Simulation summary

formula & space group & system & theory & remark & result & measured \\
\hline
AgInSe2O8 & C2/m & - & PBEsol & - & formation energy per atom -0.80 eV atom⁻¹ & - \\
ZrPt4Sn & F-43m & on the lattice of ZrNi4Sn & LDA (VWN) & - & mean density of states in a window of roughly ±0.2 eV centred on EF 0.303 states/eV per atom & - \\
LiTiPtGa & F-43m & - & HSE06 & - & theoretical band gap 1.77 eV & - \\
zircon-type LuVO4 & I41/amd & -1% uniaxial strain along [110] & PBEsol & - & min. optical phonon freq. at Γ (imag. as negative) 90.22 cm^-1; average ε∞ 4.501; directionally averaged long-wavelength refractive index 2.122 & - \\
CoIrNi4Cu2 & I4/mmm & - & PET-OMat-S (machine-learned potential) & - & V/N 11.6 A^3/atom & - \\
Ti2CS & R3m & - & PBEsol & doubtful & electrical resistivity at 300 K 22.1 μΩ cm & Ti2CS (211 MAX phase, P63/mmc): resistivity = 52 μΩ cm (300 K) \\
K3RbAg2Bi2 & Pm & - & r²SCAN & - & V/N 36.8 A^3/atom & - \\
RbLi2BiBr3Cl3 & P1 & - & AM05 & - & electron band mass 1.02 m_e & - \\
Ba6SrCa2Zn3 & Cmm2 & -1.5% biaxial strain in the (001) plane & r²SCAN & - & maximum first-shell bond length around calcium 3.270 Å; ε⊥ (normal to the (001) plane) 0.834 % & - \\
Ga3SiCN3 & Pm & - & r²SCAN & - & length of lattice vector a 5.141 Å; lattice constant b 3.145 Å; unit cell dimension c 5.456 Å; D_calc 5.482 g/cm3; mean distance to the closest neighbouring atom 1.871 Å; cell angle beta (conventional cell) 90.33 degrees & - \\
Ba2CaTe3 & P-3m1 & - & PBEsol & - & single-crystal elastic constant C13 26.16 GPa; single-crystal elastic constant C33 53.00 GPa; single-crystal elastic constant C44 27.97 GPa; Voigt-Reuss-Hill Poisson ratio ν_VRH 0.265; longitudinal sound speed in the polycrystalline material 3.447 km s⁻¹; aggregate shear-wave velocity VS 1.950 km s⁻¹ & - \\
RbNaTeCl6 & P312 & -3.6% uniaxial strain along [1-100], other dimensions held & r2SCAN+D3(BJ) & without LO-TO splitting & top zone-centre optical mode 286 cm^-1 & - \\
Rb2SO2F4 & I4/mmm & - & MS-PBEl & - & electron band mass 0.92 m_e & - \\
NbZr2CN2 & Imm2 & - & r²SCAN & - & mean density of states in a window of roughly ±0.2 eV centred on EF 0.315 states/eV per atom; ħω_p (directional average) 6.448 eV; ρ × λ (directional average) 9.403 10⁻¹⁶ Ω m² & - \\
TiV2Ga4 & I4/mmm & - & SevenNet-l3i5 (machine-learned potential) & - & V/N 15.1 A^3/atom & - \\
NiCN2 & P-6m2 & at 8 GPa & PBEsol & - & net magnetic moment μ 0.00 μ_B/atom & - \\